First-principles data

When MoOF4 adsorbed on a full inhibitor layer of aniline (bound by aniline → C6H6N* + ½ H2; 2.7 per nm²), less one molecule per cell, on clean W(110) (supercell area 1.48 nm², p_gas = 10 Pa) is calculated with transition-state theory on rev-vdW-DF2//r2SCAN+rVV10 (remark: not checked against measurements; with estimated vibrations), the common logarithm of the fraction of sites occupied by the intact molecule at equilibrium at 400 °C, disregarding reactions is 0.0.

We ran transition-state theory on r2SCAN+rVV10 on tricarbonyl(trimethylenemethane)ruthenium adsorbed on a full inhibitor layer of (tert-butyl)(dimethylamino)dimethylsilane (bound by SiMe2(tBu)(NMe2) + H* → SiC6H15* + C2H7N; 0.7 per nm²) on SiOCH model surface of methylated a-SiO2 (2.8 Si-CH3/nm², 1.4 OH/nm²) (supercell area 1.45 nm², p_gas = 10 Pa) (remark: not checked against measurements; one patch of a glass that a learned potential made; the slab may have a lower form; with estimated vibrations) and found that its common logarithm of the fraction of sites occupied by the intact molecule at equilibrium at 250 °C, disregarding reactions is -8.9.

When RuO4 adsorbed on a full inhibitor layer of octylphosphonic acid (bound by OctPO3H2 → PC8H18O3* + ½ H2; 5.7 per nm²) on clean Ru(0001) (supercell area 1.57 nm², p_gas = 10 Pa) is calculated with transition-state theory on r2SCAN+rVV10 (remark: not checked against measurements; with estimated vibrations), the common logarithm of the fraction of sites occupied by the intact molecule at equilibrium at 250 °C, disregarding reactions is -3.2.

We ran transition-state theory on optB88-vdW//r2SCAN+rVV10 on Mo(CO)6 adsorbed on a full inhibitor layer of 1-hexyne (bound by BuCCH → C6H9* + ½ H2; 5.6 per nm²) on bare TiN(100) (1.78 nm² cell, gas at 10 Pa) (remark: not checked against measurements; its electronic state is in doubt; with estimated vibrations) and found that its common logarithm of the fraction of sites occupied by the intact molecule at equilibrium at 250 °C, disregarding reactions is -9.0.